Simulation summary

addition WO$_2$Cl$_2$(g) + HCl(g) → WO(OH)Cl$_3$(g) by PBE0-D3(BJ)//ωB97X-D3(BJ) (remark: not checked against measurements) -> reaction enthalpy at 298 K -41.0 kJ/mol
gas-phase reaction Hf(CH3O)(MeCp)2(CH3) → Hf(MeCp)2(CH3) + CH3O by ωB97M-V//PBE0-D3(BJ) (remark: not checked against measurements) -> reaction enthalpy at 298 K 443.8 kJ/mol